According to GAM, Cd8SSe2Te5 (Pmm2) (remark: doubtful: it includes the strain energy of another functional's geometry) has an E_f of -0.40 eV/atom.

According to DFT-r2SCAN, Ni2PdPtSi4 (P1) (67% unlike-species pairs, P1 ordering) has an E_f of -0.53 eV/atom.

According to DFT-PBEsol, Zr5Sb4 (P63/mcm) has an E_f of -0.77 eV/atom.

At the DFT-PBEsol level, Ge2Mn2Sm (I4/mmm) shows an E_f of -0.42 eV/atom.

At the LAK level, ordered Ti0.5Hf2.5Ta2 (P4/mmm) (remark: doubtful: it includes the strain energy of another functional's geometry) shows an E_f of 0.24 eV/atom.

At the MACE-MPA-0 (machine-learned potential) level, HfOs4Zn2Ge (P4/mmm) shows an E_f of 0.04 eV/atom.

According to MS-PBEl, As8BGa4In3 (P3m1) (remark: doubtful: it includes the strain energy of another functional's geometry) has an E_f of -0.13 eV/atom.

At the DFT-PBEsol level, CdK2O4Ti (I-4) shows an E_f of -2.09 eV/atom.

At the DFT-PBEsol level, Al3As3Ga4Sb4 (Imm2) shows an E_f of -0.18 eV/atom.

At the r2SCAN+D3(BJ) level, S2Te4Ti3 (P3m1) shows an E_f of -1.08 eV/atom.

At the MACE-MPA-0 (machine-learned potential) level, C2N3Ta2W3 (P3m1) shows an E_f of -0.38 eV/atom.

According to DFT-PBEsol, CoMn (Pm-3m) has an E_f of 0.02 eV/atom.

According to DFT (LDA), ordered Mg0.875Cd0.125O (R-3m) (remark: doubtful: it includes the strain energy of another functional's geometry) has an E_f of -2.91 eV/atom.

At the MACE-MPA-0 (machine-learned potential) level, BaNiP2V (I-4m2) shows an E_f of -0.88 eV/atom.

At the rev-vdW-DF2 level, Al5B2N5P2 (R3m) shows an E_f of -0.48 eV/atom.

At the RPA@r2SCAN level, H6Na2NiPd (P-3m1) shows an E_f of -0.10 eV/atom.